Simulation summary

We ran transition-state theory on r2SCAN+rVV10 on the reaction O-H* + Hf(NMe2)4 → O-Hf(NMe2)3* + HNMe2 (Hf(NMe2)4 = tetrakis(dimethylamido)hafnium) at a full inhibitor layer of 2,2,6,6-tetramethyl-3,5-heptanedione (enol) (bound by Hthd + OH* → C11H19O2* + H2O; 1.4 per nm²) on amorphous SiO2 surface with an OH density of 4.1 nm⁻² (surface cell area 1.45 nm², p = 10 Pa) (remark: not checked against measurements; from a constrained structure, not a true saddle; one patch of a glass that a learned potential made; the reference layer relaxed to a lower form; the slab has a lower form; with estimated vibrations) and found that its log10 of net reaction events per site per second at 150 °C, disregarding competing reactions is -10.3, its log10 of net reaction events per site per second at 250 °C, disregarding competing reactions is -9.4 and its log10 of net reaction events per site per second at 350 °C, disregarding competing reactions is -8.7.